DFT results

According to Hartree-Fock, Gd2S3-type scandia in Pnma (remark: doubtful: it includes the strain energy of another functional's geometry) has a structural energy difference relative to the Pbca form of 200.9 meV atom⁻¹.

At the GGA-PBEsol level, monoclinic lanthanum tantalate shows a structural energy difference relative to the Pbca form of -21.30 meV atom⁻¹.